Calculated properties

At2 Au1 Li1 [P3m1, no. 156]
functional: HISS+SOC
calculated band gap: 0.4 eV